DFT results

Q: What does r²SCAN give for RhPt₅ (Cmmm)?
A: The Debye temperature Θ_D from the average sound velocity is 257.9 K.

Q: What does DFT-LDA give for RuAs₄ (C222₁)?
A: The Debye temperature Θ_D from the average sound velocity is 411.0 K.

Task: estimate the BLYP result for SiGe (Pmma).
Answer: Debye temperature Θ_D from the average sound velocity 438.0 K

Task: estimate the GGA-PBEsol result for Ta₃Co₄Ge₂Si₂ (Immm).
Answer: Debye temperature Θ_D from the average sound velocity 459.4 K

Q: What does r²SCAN give for PtZr₃S₆Se₂ (R3̄m)?
A: The Debye temperature Θ_D from the average sound velocity is 262.7 K.

Q: What does PET-OMat-S (machine-learned potential) give for ordered In₀.₈Al₀.₂Sb (Cm)?
A: The Debye temperature Θ_D from the average sound velocity is 194.8 K.

Q: What does GGA-PBEsol give for NaLaIn2I6 (R3)?
A: The Debye temperature Θ_D from the average sound velocity is 79.80 K.

Task: estimate the r²SCAN result for CdH2 (Pbcn).
Answer: Debye temperature Θ_D from the average sound velocity 274.9 K

Q: What does GGA-PBEsol give for ordered Mg₀.₂₅Cd₀.₂₅Hg₀.₅S (Pmm2) (in the unit cell of MgCdHg₂Se₄)?
A: The Debye temperature Θ_D from the average sound velocity is 211.8 K.

Task: estimate the r²SCAN result for Cs₂SrClI₃ (Immm) (in the unit cell of Cs₂CaClI₃).
Answer: Debye temperature Θ_D from the average sound velocity 107.6 K

Task: estimate the r²SCAN result for MgCo2Pb (P4/mmm).
Answer: Debye temperature Θ_D from the average sound velocity 345.9 K

Q: What does GGA-PBEsol give for In₄CuO₇ (C2/m)?
A: The Debye temperature Θ_D from the average sound velocity is 320.0 K.